Task: estimate the DFT (r2SCAN) result for a (1 1 1)-oriented surface of tetragonal Nb3Al2 (P4/mbm, #127).
Answer: surface energy σ 2.46 J m-2